Simulation summary

CaCuAgGa$_{2}$ (space group I$\bar{4}$m2, tetragonal) by r2SCAN meta-GGA → average atomic basin volume of calcium from Bader analysis 14.5 Å^3, average atomic basin volume of copper from Bader analysis 17.8 Å^3, average atomic basin volume of silver from Bader analysis 22.2 Å^3, average atomic basin volume of gallium from Bader analysis 20.4 Å^3
NiRh3B2 (space group Ibam) by r2SCAN meta-GGA → average atomic basin volume of nickel from Bader analysis 11.2 Å^3, average atomic basin volume of rhodium from Bader analysis 14.4 Å^3, average atomic basin volume of boron from Bader analysis 6.8 Å^3
NaSeO$_{2}$Br (space group P2$_{1}$/m, monoclinic) by r2SCAN meta-GGA → average atomic basin volume of sodium from Bader analysis 9.1 Å^3, average atomic basin volume of selenium from Bader analysis 13.6 Å^3, average atomic basin volume of bromine from Bader analysis 38.5 Å^3, average atomic basin volume of oxygen from Bader analysis 15.0 Å^3
LaYGaAl (space group F$\bar{4}$3m, cubic) by r2SCAN meta-GGA → average atomic basin volume of lanthanum from Bader analysis 24.4 Å^3, average atomic basin volume of yttrium from Bader analysis 18.2 Å^3, average atomic basin volume of gallium from Bader analysis 28.5 Å^3, average atomic basin volume of aluminum from Bader analysis 29.6 Å^3
CsCl$_{3}$ (space group Pnma, orthorhombic) by r2SCAN+rVV10 → average atomic basin volume of cesium from Bader analysis 36.7 Å^3, average atomic basin volume of chlorine from Bader analysis 30.5 Å^3
C$_{14}$H$_{10}$Br$_{2}$N$_{2}$ (space group P2$_{1}$/c, monoclinic) by r2SCAN+rVV10 → average atomic basin volume of carbon from Bader analysis 10.5 Å^3, average atomic basin volume of hydrogen from Bader analysis 6.2 Å^3, average atomic basin volume of nitrogen from Bader analysis 14.7 Å^3, average atomic basin volume of bromine from Bader analysis 33.6 Å^3
Lu2GeI2 (space group R-3m) by r2SCAN+rVV10 → average atomic basin volume of lutetium from Bader analysis 15.7 Å^3, average atomic basin volume of germanium from Bader analysis 32.8 Å^3, average atomic basin volume of iodine from Bader analysis 44.5 Å^3
ZrRh (space group Cmcm, orthorhombic) by r2SCAN meta-GGA → average atomic basin volume of zirconium from Bader analysis 13.8 Å^3, average atomic basin volume of rhodium from Bader analysis 22.2 Å^3